With optB88-vdW, we obtain for a neutral vacancy on the selenium sublattice (VSe) (site 3 of 7) in Ta2Hf2Se7Te (#6) (24-atom simulation cell, with respect to the elemental phases) (remark: doubtful: it includes the strain energy of another functional's geometry) a defect formation energy of 2.53 eV.
Calculations on InAg8Au2(001) surface (#12) (18.7 Å slab) with HSE yield a work function of 4.17 eV.
With r²SCAN, we obtain for a neutral gallium antisite on the zinc site (GaZn) in Ga2Zn2LaCa2 (#166) (28-atom simulation cell, with respect to the elemental phases) a defect formation energy of -0.40 eV.
Calculations on Na6P2SbSe7 (#160) (far configuration) with HSE yield a computed widest gap near the Fermi level of 0.707 eV, a computed gap between filled and empty levels of 0.152 eV, a net spin moment of the cell of 2 μB and a largest spin moment on one atom of 0.441 μB.